Calculations on a neutral Mg vacancy (next to 10 Mg and 2 Zn) in Mg5Zn (R32) (48-atom cell, Zn-rich) with OFR2 (remark: doubtful: it includes the strain energy of another functional's geometry) yield a formation enthalpy of 0.89 eV. Calculations on neutral antisite In on the Sb sublattice (InSb) (site 4 of 6) in trigonal GaIn<sub>2</sub>Sb<sub>3</sub> (P3m1) (36-atom supercell, referenced to the pure elements) with DFT-PBEsol (remark: doubtful) yield a formation enthalpy of 1.25 eV. Calculations on a neutral O interstitial in Ti5Sn3O (P63/mcm) (36-atom cell, from the pure elements) with DFT-PBEsol yield a formation enthalpy of -2.24 eV. With DFT-PBEsol, we obtain for a neutral missing Al atom (VAl) (site 4 of 4) in trigonal Al<sub>4</sub>In<sub>2</sub>P<sub>5</sub>Sb (P3m1) (36-atom supercell, referenced to the pure elements) (remark: doubtful) a formation enthalpy of 4.31 eV.